DFT results

α-quartz SiO2 [No. 154], O_i–C_Si, charge +1, spin 1/2, about C1 symmetry, nucleus: Si with 4 O at 1.61 to 1.62 Å, 3.75 Å from the atom with the most spin
functional: DD-PBE0 on HSE06 geometries
remark: the isotropic part lacks core polarization
isotropic ²⁹Si hyperfine coupling a: -0.36 MHz
axial ²⁹Si hyperfine coupling b (A∥ = a + 2b): -0.29 MHz

Si, V_Si–Se_Si, charge +1, spin 1/2, about Cs symmetry, nucleus: Si with 3 Si at 2.36 to 2.48 Å, 3.68 Å from the atom with the most spin, mean of 2 alike
functional: r²SCAN on HSE06 geometries
remark: the isotropic part lacks core polarization
isotropic ²⁹Si hyperfine coupling a: -43.1 MHz
axial ²⁹Si hyperfine coupling b (A∥ = a + 2b): -2.37 MHz

beta-Si3N4 [P63/m], interstitial C, charge +3, spin 1/2, about Cs symmetry, nucleus: Si with 4 N at 1.70 to 1.87 Å, 2.35 Å from the atom with the most spin, mean of 2 alike
functional: DD-PBE0 on HSE06 geometries
remark: the isotropic part lacks core polarization
isotropic ²⁹Si hyperfine coupling a: -28.9 MHz
axial ²⁹Si hyperfine coupling b (A∥ = a + 2b): -0.80 MHz

4H-SiC [P63mc], interstitial Ti, 4H polytype, charge 0, spin 1, about Cs symmetry, nucleus: Si with 4 C at 1.79 to 1.99 Å and 1 Ti at 2.22 Å, 2.22 Å from the atom with the most spin, mean of 2 alike
functional: r²SCAN on HSE06 geometries
remark: the ground state is unsure; the isotropic part lacks core polarization
isotropic ²⁹Si hyperfine coupling a: -6.06 MHz
axial ²⁹Si hyperfine coupling b (A∥ = a + 2b): -2.93 MHz